Calculated properties

With r²SCAN, we obtain for ordered ZnS0.5Se0.5 (space group P3m1) ((0001)-plane biaxial strain: +0.5%) an electron effective mass of 0.17 m_e.
With GGA-PBE, we obtain for ordered Sn0.25Si0.75C (space group Amm2) (-1.6% strain applied along the [100] axis) an electron effective mass of 0.30 m_e.
Calculations on Cd4SiS6 (space group Cc) (under +3% shear between [010] and [001]) with PBE+D4 yield an electron effective mass of 0.19 m_e.
Calculations on ordered Ga1.5In0.5O3 (space group R3) with PW91 yield an electron effective mass of 0.19 m_e.
With GGA-PBE, we obtain for Ba3MgP2O (space group P4/mmm) an electron effective mass of 0.21 m_e.
With GGA-PBEsol, we obtain for Zn4CdMgO6 (space group P3m1) (+1.5% uniaxial deformation along [1-100], cell otherwise fixed) (remark: doubtful: the gap is so narrow that the bands may be inverted) an electron effective mass of 0.14 m_e.
Calculations on ZnSnS2 (space group R3m) (at the lattice parameters of SnZnSe2) with DFT-LDA yield an electron effective mass of 0.39 m_e.
With GGA-PBEsol, we obtain for InScO3 (space group R32) ((0001) biaxial strain, ε∥ = +3%, ε⊥ = 0) an electron effective mass of 0.33 m_e.
Calculations on SrCaTiSnO6 (space group I-4) (-0.5% biaxial strain in the (100) plane) with DFT-LDA (remark: doubtful) yield an electron effective mass of 0.65 m_e.
Calculations on HfGeO4 (space group I-4m2) with GGA-PBEsol yield an electron effective mass of 0.50 m_e.
Calculations on Ti2La3N3O4 (space group I-4m2) with GGA-PBEsol yield an electron effective mass of 0.43 m_e.
With GGA-PBEsol, we obtain for NbLaO4 (space group P-4m2) (at the lattice parameters of YNbO4) an electron effective mass of 0.75 m_e.